Simulation summary

1. the C54 TiSi2(001) / fcc Rh(111) junction, listed from the bottom up, matched at 1:3 surface cells, strained by up to 1.3%, close-packed rows parallel, with a the shortest axis and c the longest: RPBE (remark: the same calculation in r2SCAN missed its lab check; an idealized interface) W_adh for TiSi2 (bottom)/Rh (top) 4.32 J/m^2
2. CsCl-type RuAl(110) / 4 atomic planes of rock-salt TiN(001) / CsCl-type RuAl(110) junction, films in order from the bottom, supercell of 7/10/7 surface cells, strained ≤ 0.9% to match, close-packed rows of each film at 9° then 9° to those of the film below: RPBE (remark: the same calculation in r2SCAN missed its lab check; an idealized interface; a lower structure may exist) work of adhesion between TiN and upper RuAl 1.53 J/m^2
3. bcc Mo(110) / C11b WSi2(110) junction, stack order bottom → top, 10:4 coincidence-lattice match, strained by at most 0.7%, twist angle 5° between consecutive crystals' close-packed rows: PBEsol (remark: the same calculation in r2SCAN missed its lab check; an idealized interface; a lower structure may exist) Wad of the Mo/WSi2 interface with Mo below 4.75 J/m^2
4. the bcc Mo(110) / Ti-terminated C49 TiSi2(010) junction, listed from the bottom up, matched at 9:5 surface cells, strained by up to 1.5%, close-packed rows parallel: r2SCAN (remark: this method missed its lab check; an idealized interface) Wad of the Mo/TiSi2 interface with Mo below 3.90 J/m^2
5. the bcc Mo(110) / one sheet of graphene / bcc Mo(110) junction, listed from the bottom up, matched at 6:8:6 surface cells, strained by up to 2.3%, each crystal's close-packed rows turned from the last one's by 7° then 7°, taking the sheet's zigzag rows: rev-vdW-DF2 (remark: the same calculation in r2SCAN missed its lab check; an idealized interface; a layer is distorted or partly rebuilt) work of adhesion (between the graphene and the upper Mo) 1.32 J/m²
6. BCC Mo(110) to CsCl-type RuSi(110) contact, stack order bottom → top, 11:6 coincidence-lattice match, strained by at most 1.8%, twist angle 9° between consecutive crystals' close-packed rows: r2SCAN (remark: this method missed its lab check; an idealized interface) Wad of the Mo/RuSi interface with Mo below 3.88 J/m^2
7. (111)/(010) interphase boundary between fcc rhodium and MnP-structure PtSi, stack order bottom → top, 16:3 coincidence-lattice match, strained by at most 2.2%, twist angle 8° between consecutive crystals' close-packed rows: RPBE (remark: the same calculation in r2SCAN missed its lab check; an idealized interface) Wad of the Rh/PtSi interface with Rh below 2.85 J/m^2
8. the fcc Cu(111) / Mo-terminated A15 Mo3Al(001) junction, listed from the bottom up, matched at 18:4 surface cells, strained by up to 2.2%, close-packed rows parallel: PBEsol (remark: the same calculation in r2SCAN missed its lab check; an idealized interface) Wad of the Cu/Mo3Al interface with Cu below 3.88 J/m^2